Q: What does LAK on r2SCAN geometries give for a Ga atom (bonded to 4 O; 3.84 Å from the defect) at interstitial H (charge -1; as H on metal; nearest metals Ga at 1.7 Å, Zn at 1.8 Å, Zn at 2.1 Å, Zn at 3.3 Å and Ga at 3.7 Å) in amorphous InGaZnO4 of low density (5.53 g/cm³) (remark: such values missed their lab check; a learned potential made the glass; usually not the lowest form at this charge; includes a lasting rearrangement of the glass)?
A: The NQCC C_Q for Ga-71 is 20.7 MHz.

Task: estimate the LAK on r2SCAN geometries result for a Ga atom (bonded to 4 O; 3.42 Å from the defect) at interstitial H (charge -1; as H on metal; nearest metals In at 1.8 Å, Zn at 2.0 Å, In at 2.8 Å, Ga at 2.9 Å and Zn at 3.2 Å) in amorphous mixed oxide of indium, gallium and zinc in the atomic proportions 1:3:2 (remark: such values missed their lab check; a learned potential made the glass; usually not the lowest form at this charge).
Answer: NQCC C_Q for Ga-71 13.0 MHz

Q: What does HSE06 on r2SCAN geometries give for a Ga atom (bonded to 5 O at 1.88 to 2.05 Å) (the higher in coupling of 2 such) in amorphous Ga<sub>2</sub>O<sub>3</sub> (defect-free, melt-quenched sample 3) (remark: such values missed their lab check; a learned potential made the glass)?
A: The NQCC C_Q for Ga-71 is 8.9 MHz.

Task: estimate the LAK on r2SCAN geometries result for a Ga atom (bonded to 4 O; 3.21 Å from the defect) at interstitial H (charge +1; as a hydroxyl; nearest metals Ga at 2.5 Å, In at 2.7 Å, Ga at 2.8 Å, In at 3.1 Å and Ga at 3.2 Å) in amorphous mixed oxide of indium, gallium and zinc in the atomic proportions 1:4:1 (remark: such values missed their lab check; a learned potential made the glass; the sign means little, as η is near 1).
Answer: NQCC C_Q for Ga-71 -14.2 MHz

Task: estimate the r²SCAN result for a Ga atom (bonded to 4 O; 3.78 Å from the defect) at an O vacancy holding two H (charge 0; as two H on metals; the missing O was bonded to 3 Ga; nearest metals Ga at 1.9 Å, Ga at 2.0 Å, Ga at 2.4 Å, Ga at 3.3 Å and Ga at 3.4 Å) in amorphous Ga-Zn oxide (Ga:Zn = 2:1) (remark: such values missed their lab check; a learned potential made the glass).
Answer: NQCC C_Q for Ga-71 28.3 MHz and η (EFG) 0.41

Task: estimate the HSE06 on r2SCAN geometries result for a Ga atom (bonded to 5 O; 3.42 Å from the defect) at an O vacancy (charge 0; the missing O was bonded to 3 In and 1 Zn; nearest metals In at 1.7 Å, In at 2.1 Å, Zn at 2.3 Å, In at 2.4 Å and Zn at 3.3 Å) in amorphous mixed oxide of indium, gallium and zinc in the atomic proportions 4:1:1 (remark: such values missed their lab check; a learned potential made the glass; it may ionize in a larger cell; the sign means little, as η is near 1).
Answer: NQCC C_Q for Ga-71 12.6 MHz

Task: estimate the LAK on r2SCAN geometries result for a Ga atom (bonded to 4 O at 1.82 to 1.87 Å) (the highest in coupling of 3 such) in amorphous In-Ga oxide (In:Ga = 1:1) (defect-free, quenched sample 4) (remark: such values missed their lab check; a learned potential made the glass).
Answer: NQCC C_Q for Ga-71 18.3 MHz

Q: What does LAK on r2SCAN geometries give for a Ga atom (bonded to 4 O; 3.54 Å from the defect) at an O vacancy (charge +2; the missing O was bonded to 4 Ga; nearest metals Ga at 2.2 Å, Ga at 2.2 Å, Ga at 2.5 Å, Ga at 2.7 Å and Ga at 3.5 Å) in a-In-Ga-O (cation ratio In:Ga = 1:5) (remark: such values missed their lab check; a learned potential made the glass)?
A: The NQCC C_Q for Ga-71 is -24.1 MHz.

Q: What does HSE06 on r2SCAN geometries give for a Ga atom (bonded to 4 O; 3.71 Å from the defect) at interstitial H (charge -1; as H on metal; nearest metals In at 1.8 Å, Ga at 1.9 Å, Ga at 3.2 Å, In at 3.3 Å and Ga at 3.7 Å) in a-In-Ga-O (cation ratio In:Ga = 1:2) (remark: such values missed their lab check; a learned potential made the glass; usually not the lowest form at this charge)?
A: The NQCC C_Q for Ga-71 is 21.7 MHz.

Q: What does r2SCAN with semicore states give for a Ga atom (bonded to 4 O at 1.79 to 1.86 Å) in a-Ga-Zn-O (cation ratio Ga:Zn = 1:5) (defect-free, melt-quenched sample 1) (remark: such values missed their lab check; a learned potential made the glass)?
A: The NQCC C_Q for Ga-71 is -7.1 MHz.